First-principles data

According to AM05, C15 Mn₂Zr (moments aligned ferromagnetically) has a N(E) within ~0.2 eV of E_F of 1.145 states/eV per atom, a spin polarization around the Fermi energy of 40.36 % and a highest spin moment of any atom of 0.823 Bohr magnetons.

At the r2SCAN level, cubic Laves phase Pt₂Sr (constrained to the BaPt₂ lattice) shows an isotropic Poisson ratio (VRH) of 0.306, an isotropic aggregate V_P of 3.388 km/s, a speed of sound (shear waves, polycrystal) of 1.793 km/s and a Θ_D (elastic) of 214.4 K.

According to revPBE, LaYTi2O6 (Fm-3m) has an E_form of -3.02 eV per atom.

According to PBEsol, Sn₂TiHfO₈ (No. 156) (+0.5% [0001] uniaxial strain) has a calculated smallest direct gap of 3.725 eV.

At the PBEsol level, TaWZrC₃ (No. 156) (constrained to the TiWTaC₃ lattice) shows a ⟨d_NN⟩ of 2.162 Å and a mean distance d_avg of the 6 nearest atoms from the Zr site of 2.239 Å.

At the revPBE level, TiTaN₂ (No. 123) (under biaxial strain of +2.4% in the (001) plane, other dimensions fixed) shows a N(E) within ~0.2 eV of E_F of 0.477 states/eV per atom, an average Fermi velocity of 7.862 10⁵ m/s, a strain-induced change in total energy of 25.16 meV atom⁻¹ and a mean in-plane stress σ_∥ (positive = tensile) of 15.70 GPa.

According to PBEsol, ZnMgSi₂O₆ (No. 8) (remark: doubtful) has a hole effective mass (harmonic mean over directions) of 2.056 m₀.

At the TPSS level, nickel germanide (No. 221) shows a N(E) within ~0.2 eV of E_F of 0.498 states/eV per atom and an average Fermi velocity of 6.557 10⁵ m/s.